{"compound": "CaCO(1 0 0) surface", "space_group": "I4mm, No. 107", "system": "9.0 Å film", "method": "DFT (PBEsol)", "E_vac − E_F [eV]": 2.66}
{"compound": "MoPI", "space_group": "P6_3mc, No. 186", "system": "atomically thin sheet, 3 layers", "method": "DFT (LDA)", "remark": "doubtful", "E_vac − E_F [eV]": 3.68}
{"compound": "GeGaSbTe4", "system": "sheet", "method": "DFT (PBEsol)", "remark": "doubtful", "E_vac − E_F [eV]": 4.85}
{"compound": "AlCu(11-20) surface", "space_group": "P-6m2, No. 187", "system": "12.4 Å film", "method": "DFT (PBEsol)", "E_vac − E_F [eV]": 4.20}
{"compound": "TiSi", "system": "(100)-oriented slab, about 10 Å thick, with V for the outermost Si", "method": "DFT (PBEsol)", "E_vac − E_F [eV]": 3.87}
{"compound": "WMo2ReS8", "space_group": "Pm, No. 6", "system": "atomically thin sheet, 2 layers", "method": "PBE+D3(BJ)", "E_vac − E_F [eV]": 4.14}
{"compound": "Cu3Au-type TiZn3(1 1 1) surface", "system": "4.5 Å film", "method": "revPBE", "E_vac − E_F [eV]": 3.71}
{"compound": "HfMoCN", "space_group": "P3m1", "system": "(11-20) surface, 7.4 Å film", "method": "DFT (PBEsol)", "E_vac − E_F [eV]": 4.05}
{"compound": "ordered Zr0.5Ti0.5SeTe", "system": "I atom occupying a Se lattice site (next to 2 Ti and 1 Zr) in a sheet, 8.33% I", "method": "DFT (PBE)", "remark": "doubtful", "E_vac − E_F [eV]": 4.88}
{"compound": "PdTa2S3Se3", "system": "P atom occupying a Se lattice site (site 1 of 3) in a sheet, 1 in 9", "method": "DFT (r2SCAN)", "E_vac − E_F [eV]": 5.65}
{"compound": "B2 CoAl(1 1 0) surface", "system": "12.0 Å film", "method": "DFT (PBEsol)", "E_vac − E_F [eV]": 4.97}
{"compound": "ZrN(10-10) surface", "space_group": "P6_3/mmc, No. 194", "system": "5.5 Å film", "experimental value": "ZrN (Fm-3m): work function 3.9 eV", "method": "DFT (PBEsol)", "E_vac − E_F [eV]": 3.87}
{"compound": "NbPt2(1 1 0) surface", "space_group": "Immm, No. 71", "system": "9.1 Å film", "method": "DFT (PBEsol)", "E_vac − E_F [eV]": 4.88}
{"compound": "CuZn(10-10) surface", "space_group": "R-3m, No. 166", "system": "5.3 Å film", "method": "DFT (PBE)", "E_vac − E_F [eV]": 4.24}
{"compound": "Sb4Se3Te3", "system": "As substituting for Se (6-fold site) in a sheet, 1 in 6", "method": "DFT (LDA)", "E_vac − E_F [eV]": 5.39}
{"compound": "β-AgMgSb(1 0 0) surface", "system": "8.9 Å film", "method": "DFT (PBE)", "E_vac − E_F [eV]": 3.74}
{"compound": "Li2AuNiO4(1 0 0) surface", "space_group": "I-4m2, No. 119", "system": "4.3 Å film", "method": "DFT (r2SCAN)", "E_vac − E_F [eV]": 5.50}
{"compound": "WMoAs2I2", "system": "sheet", "method": "hybrid DFT (HSE06)", "remark": "doubtful: this k-mesh is coarse for a metal", "E_vac − E_F [eV]": 3.18}
{"compound": "Ru3Rh(0 1 0) surface", "space_group": "Pmmn, No. 59", "system": "8.6 Å film", "method": "DFT (PBE)", "E_vac − E_F [eV]": 5.07}
{"compound": "IrCoGeSi", "system": "(100)-oriented slab, about 14 Å thick (on the ordered crystal's own axes), with Pd for the outermost Ge", "method": "DFT (r2SCAN)", "remark": "doubtful", "E_vac − E_F [eV]": 4.62}
{"compound": "hcp Y", "space_group": "P63/mmc", "system": "(11-20) surface, 7.2 Å film", "experimental value": "Y (P63/mmc): work function 2.98 eV", "method": "DFT (PBE)", "E_vac − E_F [eV]": 2.89}
{"compound": "Sn4As3", "space_group": "R-3m", "system": "(10-11) surface, 10.7 Å film", "method": "DFT (PBE)", "E_vac − E_F [eV]": 4.38}
{"compound": "Sc3In2AlN6(1 0 0) surface", "space_group": "C2/m, No. 12", "system": "4.8 Å film", "method": "DFT (PBEsol)", "E_vac − E_F [eV]": 3.71}
{"compound": "ZrMoS4", "space_group": "Pmma, No. 51", "system": "atomically thin sheet, 1 layer", "method": "DFT (LDA)", "E_vac − E_F [eV]": 6.38}